Computed values

compound & symmetry & functional & net spin moment [μB/atom] \\
\hline
orthorhombic Ti$_3$C & Immm, No. 71 & r²SCAN & 0.00 \\